- Al2 cluster on Ru(0001), putative global minimum, unreacted with the surface: DFT (PBEsol) (remark: the same calculation in r2SCAN+rVV10 missed its lab check) binding energy per atom against isolated adatoms (positive if bound) 0.00 eV, energy to detach one atom as an isolated adatom 0.01 eV, energy per atom relative to the bulk metal -0.70 eV, binding energy per atom against free atoms (positive if bound) 4.50 eV
- a 2-atom Pt cluster on bare Si(100), with buckled dimers (p(2×2)), lowest form found, including any reaction with the surface: DFT (PBEsol) (remark: the same calculation in r2SCAN+rVV10 missed its lab check; an atom lies within the surface; it reacts with the surface, and a lower structure may well be missing) binding energy per atom against isolated adatoms (positive if bound) -0.04 eV
- W_5 adsorbed on O-for-N substituted TiN(111) (the next N layer fully replaced by O), putative global minimum, unreacted with the surface: DFT (PBEsol) (remark: the same calculation in r2SCAN+rVV10 missed its lab check; an idealized termination) binding energy per atom against isolated adatoms (positive if bound) 0.96 eV, energy to detach one atom as an isolated adatom 1.91 eV, energy per atom relative to the bulk metal 3.14 eV, binding energy per atom against free atoms (positive if bound) 6.00 eV
- Ir6 cluster on Pt(111), putative global minimum, unreacted with the surface: DFT (PBEsol) (remark: the same calculation in r2SCAN+rVV10 missed its lab check) binding energy per atom against isolated adatoms (positive if bound) 1.35 eV, energy to detach one atom as an isolated adatom 2.10 eV, energy per atom relative to the bulk metal 1.45 eV, binding energy per atom against free atoms (positive if bound) 6.93 eV, energy to split into adsorbed clusters of 4 and 2 atoms 2.61 eV, energy to split into adsorbed clusters of 3 and 3 atoms 2.67 eV